DFT results

crystal & space group & method & ΔE$_f$ [eV atom⁻¹] \\
\hline
Ti5TaAu2 & P-4m2 & DFT-LDA & -0.40 \\
Hf$_4$AuC$_2$As & P-6m2 & SCAN & -0.97 \\